MgZnO₂:Mo (space group Pmc2₁) with Mo substituting 12.5% of Mg, [Mo_Mg] = 2.6×10²¹ cm⁻³, ordered alloy, periodic array of neutral dopants, at the undoped r2SCAN lattice, site symmetry 1, no spin-orbit coupling | r²SCAN (remark: not checked against measurements; the host is distorted throughout the cell; another form is close in energy, and other methods may prefer it) | calculated band center of the lowest spin-majority impurity band in the band gap, measured from the valence band maximum 1.90 eV | calculated onset of the lowest majority-spin impurity band in the gap relative to E_VBM 1.65 eV | calculated top of the lowest majority-spin impurity band in the gap above the valence band edge 2.14 eV | occupation of the lowest in-gap majority-spin impurity band 100 % | localization on Mo of the lowest majority-spin impurity band in the gap 61 % | fraction on the neighbours of Mo of the lowest majority-spin impurity band in the gap 18 %